Calculated properties

PBEsol ΔSCF on r2SCAN+rVV10 geometries gives an N atom (in C12H33HfN4; bonded to 2 C and Hf, and to Hf of the surface) of reacted Hf(NEtMe)4 (turned into C12H33HfN4 (with H from the slab, on Hf and O)) on hydroxylated m-HfO₂(1̄11) surface with terminal OH, bridging OH and H₂O coverages of 2.3, 2.3 and 2.3 nm⁻² (surface concentration Γ = 0.76 nm⁻²) (remark: its lab check passed, but had no case like this; other products may be lower) a BE(N 1s) relative to E_vac of the surface prior to adsorption (single-line experimental calibration) of 402.73 eV.

HSE06 ΔSCF on r2SCAN+rVV10 geometries predicts that an N atom (in a molecule with no bond to the surface; bonded to H, N and C; accepting an H bond from O, donating an H bond to O) of intact adsorbed MeNHNH2 on α-cristobalite SiO2(101) with 4.9 single silanols per nm² (coverage 0.61 per nm²) (remark: its lab check passed, but had no case like this) has a BE(N 1s) relative to E_vac of the surface prior to adsorption (single-line experimental calibration) of 406.33 eV.

r2SCAN ΔSCF on r2SCAN+rVV10 geometries predicts that an N atom (bonded to 2 H and C, and to Al of the surface; donating 2 H bonds to O) of intact adsorbed aniline on hydroxylated α-Al₂O₃(11̄02) surface with 4.1 terminal and 4.1 bridging OH groups per nm² (surface concentration Γ = 0.82 nm⁻²) has a BE(N 1s) relative to E_vac of the surface prior to adsorption (single-line experimental calibration) of 404.54 eV.

RPBE ΔSCF on r2SCAN+rVV10 geometries predicts that an N atom (in C8H24N4Ta; bonded to 2 C and Ta) of the adsorbed product of the step Ta(NMe2)5 → Ta(NMe2)4* + NMe2* on bare (110)-oriented tungsten surface (surface concentration Γ = 0.88 nm⁻²) (remark: its lab check passed, but had no case like this; the product may have lower forms; the hole is probably overscreened in this small cell; a charge-transfer final state, so the main line may lie higher) has a N 1s core-level binding energy (CLBE, Fermi-level reference, aligned to one measured peak) of 398.57 eV.

r2SCAN ΔSCF on r2SCAN+rVV10 geometries gives an N atom (bonded to N and O, and to Cu of the surface) of intact adsorbed N2O on bare (100)-oriented copper surface (surface concentration Γ = 0.99 nm⁻²) (remark: at best metastable, as a reacted form is lower) a N 1s core-level binding energy (CLBE, Fermi-level reference, aligned to one measured peak) of 399.81 eV.

r2SCAN ΔSCF on r2SCAN+rVV10 geometries gives a surface N atom (bonded to 4 Si; 1.9 Å below the adsorbate-free surface's top heavy atom) beside intact adsorbed acetic acid on bare (101̄0) β-Si₃N₄ (surface concentration Γ = 0.76 nm⁻²) (remark: its lab check passed, but had no case like this; at best metastable, as a reacted form is lower; a bond of the surface opens) a BE(N 1s) relative to E_vac of the surface prior to adsorption (single-line experimental calibration) of 404.30 eV, a ΔEB(N 1s) relative to the substrate line of 0.79 eV, a ΔBE_initial(N 1s) vs. substrate peak of 1.24 eV and a final-state term of ΔEB(N 1s) relative to the substrate peak of -0.45 eV.

RPBE ΔSCF on r2SCAN+rVV10 geometries predicts that an N atom (in C8H20N2Si; bonded to 2 C and Si, and to Ir of the surface) of reacted SiH2(NEt2)2 (split into C8H20N2Si (on Ir) and 2 × H (on Ir)) on bare (111)-oriented iridium surface (surface concentration Γ = 0.63 nm⁻²) (remark: its lab check passed, but had no case like this; other products may be lower) has a N 1s core-level binding energy (CLBE, Fermi-level reference, aligned to one measured peak) of 398.83 eV.

r2SCAN ΔSCF predicts that an N atom (bonded to 6 Ta at 2.19 to 2.29 Å; 3.1 Å from the defect's centre; 2.3 Å into the electrode from the electrode's outer plane) at an N vacancy (in the electrode's outer plane) in a stack of amorphous Al₂O₃ sandwiched between TaN(001) electrodes with 4.8 additional O atoms/nm² (remark: atoms' shifts narrowly missed their lab check; one small model of the interface; the stack has a lower, rebuilt form) has a N 1s XPS peak position in binding energy (EF = 0, calibrated to one measured peak) of 397.86 eV and an EB(N 1s) − mean EB(N 1s, defect-free electrode interior) of -0.29 eV.

PBEsol ΔSCF on r2SCAN+rVV10 geometries gives a surface N atom (bonded to 5 Ti, and to Al of the adsorbate; 0.2 Å above the adsorbate-free surface's top heavy atom; one of 2 alike) beside the adsorbed product of the step AlMe2(OiPr) → AlMe(OiPr)* + Me* on pristine TiN (100) facet (surface concentration Γ = 0.86 nm⁻²) (remark: its lab check passed, but had no case like this; the program warned about the relaxation's electronic state; the product may have lower forms) a N 1s core-level binding energy (CLBE, Fermi-level reference, aligned to one measured peak) of 397.18 eV and a ΔEB(N 1s) relative to the substrate line of -0.26 eV.

HSE06 ΔSCF gives an N atom (bonded to 3 Si at 1.71 to 1.89 Å; 2.4 Å from the defect's centre; 1.1 Å into the amorphous SiO2 from the interface at the Si face (0001) of 4H-SiC) at interstitial H (charge -1; 2.1 Å into the amorphous SiO2 from the interface at the Si face (0001) of 4H-SiC) in a stack of nitrogen-containing SiO₂ on the ±(0001) surfaces of 4H-SiC (remark: atoms' shifts narrowly missed their lab check; one small model of the interface) a binding-energy separation between the N 1s core level and the 4H-SiC VBM (calibrated with one measured line) of 394.36 eV.

r2SCAN ΔSCF on r2SCAN+rVV10 geometries predicts that a surface N atom (bonded to 3 Ta, and to Si of the adsorbate; 0.1 Å above the adsorbate-free surface's top heavy atom) beside the adsorbed product of the step N-H* + SiMe3(NMe2) → N-SiMe3* + HNMe2 on θ-TaN(0001), with a full layer of NH in the places of the next N (surface concentration Γ = 1.12 nm⁻²) (remark: its lab check passed, but had no case like this; an idealized termination; the program warned about the relaxation's electronic state; the slab is probably too thin, so it may be 0.4 eV off; the product may have lower forms) has a N 1s core-level binding energy (CLBE, Fermi-level reference, aligned to one measured peak) of 396.03 eV, a ΔEB(N 1s) relative to the substrate line of -1.87 eV, a ΔBE_initial(N 1s) vs. substrate peak of -1.94 eV and a final-state term of ΔEB(N 1s) relative to the substrate peak of 0.07 eV.

PBEsol ΔSCF on r2SCAN+rVV10 geometries gives an N atom (in C8H25HfN4; bonded to 2 C and Hf, and to Ge of the surface) of reacted Hf(NMe2)4 (turned into C8H26HfN4O (with H2O from the slab, on Ge and O)) on Ge(100)-2×1 surface saturated with H–Ge–Ge–OH dimers, all oriented the same way within a row (surface concentration Γ = 0.78 nm⁻²) (remark: its lab check passed, but had no case like this; other products may be lower) a BE(N 1s) relative to E_vac of the surface prior to adsorption (single-line experimental calibration) of 403.38 eV.

r2SCAN ΔSCF on HSE06 geometries gives an added N atom (bonded to 1 H at 1.01 Å and 2 Si at 1.68 to 1.71 Å; 1.1 Å into the Si from the interface) at a regular Si-Si bond with added NH (charge 0; 1.2 Å into the Si from the interface) in a stack of SiO₂-covered Si(001) (model #3) (remark: atoms' shifts narrowly missed their lab check; one small model of the interface) a Si-VBM-referenced N 1s binding energy Eb with single-line calibration to experiment of 397.21 eV.

PBEsol ΔSCF on r2SCAN+rVV10 geometries predicts that a surface N atom (bonded to 3 Al, and to Zr of the adsorbate; 0.2 Å above the adsorbate-free surface's top heavy atom) beside reacted ZrCp(NMe2)3 (split into C9H17N2Zr (on Al and N) and C2H6N (on Al)) on pristine AlN (101̄0) facet (surface concentration Γ = 0.59 nm⁻²) (remark: its lab check passed, but had no case like this; other products may be lower) has a BE(N 1s) relative to E_vac of the surface prior to adsorption (single-line experimental calibration) of 401.30 eV and a ΔEB(N 1s) relative to the substrate line of -0.06 eV.

RPBE ΔSCF on r2SCAN+rVV10 geometries gives an N atom (bonded to 2 C and Ti; one of 2 alike) of intact adsorbed Ti(NMe2)4 on clean C54 TiSi₂(001) surface (surface concentration Γ = 0.64 nm⁻²) (remark: its lab check passed, but had no case like this; the thin slab distorts; the surface is metastable, as it has a lower form; partly dissociated, with a bond stretched by over 18%) a N 1s core-level binding energy (CLBE, Fermi-level reference, aligned to one measured peak) of 397.86 eV.

r2SCAN ΔSCF on r2SCAN+rVV10 geometries gives an N atom (bonded to 2 C and Si) of intact adsorbed SiH(NMe2)3 on ZrO₂(1̄11) (monoclinic, hydroxylated, bridging OH at 4.5 nm⁻²) (surface concentration Γ = 0.75 nm⁻²) (remark: its lab check passed, but had no case like this; a bond of the surface opens) a BE(N 1s) relative to E_vac of the surface prior to adsorption (single-line experimental calibration) of 403.83 eV.

RPBE ΔSCF on r2SCAN+rVV10 geometries gives an N atom (bonded to 2 C and Hf, and to Si of the surface; one of 2 alike) of intact adsorbed Hf(NEtMe)4 on bare NiSi (010) substrate (Pnma axes, b < a, c) (surface concentration Γ = 0.44 nm⁻²) (remark: its lab check passed, but had no case like this; the thin slab distorts; the surface is metastable, as it has a lower form) a N 1s core-level binding energy (CLBE, Fermi-level reference, aligned to one measured peak) of 399.41 eV.